DFT results

| Compound | Case | Functional | Remark | Molecular adsorption energy, E(surface + molecule) − E(surface) − E(molecule) [eV] |
|---|---|---|---|---|
| methylated amorphous SiO₂ with 2.8 × 10¹⁴ Si-CH₃/cm² and 1.4 × 10¹⁴ OH/cm² (SiOCH model) | MoO2Cl2 adsorbed on a full inhibitor layer of (dimethylamino)trimethylsilane (bound by SiMe3(NMe2) + H* → SiC3H9* + C2H7N; 0.7 per nm²), 1.45 nm² of surface per supercell | ωB97M-V//r2SCAN+rVV10 | not checked against measurements; one patch of a glass that a learned potential made; the slab may have a lower form | -0.49 |